Computed values

Task: estimate the PET-OMAD-S (machine-learned potential) result for Cd1 Hg1 Se4 Zn2 [P3m1].
Answer: GH 19.11 GPa, Young's modulus (Voigt–Reuss–Hill average) 51.39 GPa, C11 77.50 GPa, C12 42.59 GPa, C13 38.81 GPa and C33 103.2 GPa

Q: What does PET-OMAD-S (machine-learned potential) give for As1 Cu1 S2 Sc2 [I-4m2]?
A: The GH is 8.46 GPa, the Young's modulus (Voigt–Reuss–Hill average) is 24.40 GPa, the C11 is 103.1 GPa, the C12 is 58.48 GPa, the C13 is 61.30 GPa and the C33 is 74.35 GPa.

Task: estimate the DFT (PBEsol) result for RbLiTa2O6 [Pmm2].
Answer: GH 91.82 GPa, Young's modulus (Voigt–Reuss–Hill average) 232.4 GPa, polycrystalline Poisson's ratio ν (Hill average) 0.266, isotropic aggregate VP 6.338 km/s and transverse sound velocity vt of the polycrystalline aggregate 3.581 km/s

Task: estimate the PET-MAD-S 1.6 (machine-learned potential) result for Ca2ZnSi [Amm2].
Answer: GH 29.90 GPa, Young's modulus (Voigt–Reuss–Hill average) 73.13 GPa, polycrystalline Poisson's ratio ν (Hill average) 0.223, isotropic aggregate VP 5.407 km/s, transverse sound velocity vt of the polycrystalline aggregate 3.229 km/s and θD from elastic constants 363.2 K

Q: What does HSE06 hybrid DFT give for Mo3 O6 W1 [R3]?
A: The GH is 189.1 GPa, the Young's modulus (Voigt–Reuss–Hill average) is 472.6 GPa, the frequency of the highest optical mode at Γ in the computed cell is 754.2 cm-1, the alloy formation enthalpy from the R-3c parent compounds Mo2O3 and W2O3 is -10.01 meV/atom, the polycrystalline Poisson's ratio ν (Hill average) is 0.250 and the isotropic aggregate VP is 7.868 km/s.

Task: estimate the DFT-LDA result for Al2 S2 Se3 Zn2 [P-3m1].
Answer: GH 23.52 GPa, Young's modulus (Voigt–Reuss–Hill average) 59.99 GPa, C11 117.1 GPa, C12 41.99 GPa and C13 15.58 GPa

Task: estimate the PET-OMat-S (machine-learned potential) result for Au10 Nb1 Ta1 [C2/m].
Answer: GH 29.10 GPa, Young's modulus (Voigt–Reuss–Hill average) 81.82 GPa, frequency of the highest optical mode at Γ in the computed cell 157.1 cm-1, alloy formation enthalpy from the Cmmm parent compounds NbAu5 and TaAu5 -0.994 meV/atom, polycrystalline Poisson's ratio ν (Hill average) 0.406 and isotropic aggregate VP 3.262 km/s

Q: What does MACE-MPA-0 (machine-learned potential) give for Mo4 N5 Ta1 [Amm2]?
A: The GH is 182.6 GPa, the Young's modulus (Voigt–Reuss–Hill average) is 476.6 GPa, the polycrystalline Poisson's ratio ν (Hill average) is 0.305, the isotropic aggregate VP is 7.913 km/s, the transverse sound velocity vt of the polycrystalline aggregate is 4.191 km/s and the θD from elastic constants is 644.4 K.

Q: What does PET-OMat-S (machine-learned potential) give for In4 P5 Y1 [I-4m2]?
A: The GH is 17.67 GPa, the Young's modulus (Voigt–Reuss–Hill average) is 48.02 GPa, the C11 is 96.93 GPa, the C12 is 25.99 GPa, the C13 is 45.63 GPa and the C33 is 82.42 GPa.

Task: estimate the DFT (PBEsol) result for Sr2ZnAsBi [Cmc21].
Answer: GH 24.40 GPa, Young's modulus (Voigt–Reuss–Hill average) 59.64 GPa, polycrystalline Poisson's ratio ν (Hill average) 0.222, isotropic aggregate VP 3.429 km/s, transverse sound velocity vt of the polycrystalline aggregate 2.049 km/s and θD from elastic constants 217.3 K

Task: estimate the PET-OMAD-S (machine-learned potential) result for Hf1 V1 W2 [F-43m].
Answer: GH 49.69 GPa, Young's modulus (Voigt–Reuss–Hill average) 137.6 GPa, C11 271.3 GPa, C12 161.2 GPa, C44 46.40 GPa and polycrystalline Poisson's ratio ν (Hill average) 0.384

Q: What does PET-OMat-S (machine-learned potential) give for Al1 As1 In4 Sb4 [R3m]?
A: The GH is 19.29 GPa, the Young's modulus (Voigt–Reuss–Hill average) is 49.83 GPa, the C11 is 70.60 GPa, the C12 is 27.84 GPa, the C13 is 21.60 GPa and the C33 is 75.91 GPa.

Task: estimate the SOGGA result for RbVOBr4 [C2].
Answer: GH 4.11 GPa, Young's modulus (Voigt–Reuss–Hill average) 10.46 GPa, polycrystalline Poisson's ratio ν (Hill average) 0.272, isotropic aggregate VP 1.805 km/s, transverse sound velocity vt of the polycrystalline aggregate 1.010 km/s and θD from elastic constants 110.5 K

Q: What does SevenNet-0 (machine-learned potential) give for Ba2 N1 O3 Ta1 [Cmcm]?
A: The GH is 48.58 GPa, the Young's modulus (Voigt–Reuss–Hill average) is 123.1 GPa, the polycrystalline Poisson's ratio ν (Hill average) is 0.267, the isotropic aggregate VP is 4.567 km/s, the transverse sound velocity vt of the polycrystalline aggregate is 2.575 km/s and the θD from elastic constants is 333.3 K.

Q: What does r2SCAN meta-GGA give for Cu1 In1 S3 Sr1 [Cmcm]?
A: The GH is 19.98 GPa, the Young's modulus (Voigt–Reuss–Hill average) is 53.96 GPa, the polycrystalline Poisson's ratio ν (Hill average) is 0.350, the isotropic aggregate VP is 4.245 km/s and the transverse sound velocity vt of the polycrystalline aggregate is 2.039 km/s.

Task: estimate the DFT (PBEsol) result for Ga5 In1 P3 Sb3 [P3m1].
Answer: GH 30.27 GPa, Young's modulus (Voigt–Reuss–Hill average) 77.66 GPa, C11 99.44 GPa, C12 41.70 GPa, C13 32.57 GPa and C33 124.2 GPa